First-principles data

Compound; Functional; Distance to the nearest Ag atom (at the easiest hop's saddle) [Å]; Height above the clean surface's outermost atom (at the easiest hop's saddle) [Å]; Bader charge (at the easiest hop's saddle) [e]; Magnitude of its Hirshfeld spin moment (at the easiest hop's saddle) [μB]
isolated Ru adatom on Ag(100); r2SCAN+rVV10; 2.61; 1.96; 0.14; 2.92